Formula & Space group & System & Theory & Result \\
\hline
ordered Ta$_{1.5}$Nb$_{2.5}$Pt & Amm2, orthorhombic & +3.6% shear deformation between [010] and [100] & PET-MAD-S 1.6 (machine-learned potential) & strain-induced change in total energy 5.463 meV/atom; shear stress σ$_{s}$ 2.829 GPa \\
HfNb$_{3}$S$_{8}$ & C2/m, monoclinic & - & HISS & density of states within about 0.4 eV of the Fermi energy 0.326 states/eV per atom \\